Crystal & System & Method & Theoretical band gap [eV] \\
\hline
intermetallic V$_2$MnPd$_8$ & slab cut parallel to the (100) plane, ~13 Å thick, indexed on the ordered crystal's axes & HSE06 & 0.00 \\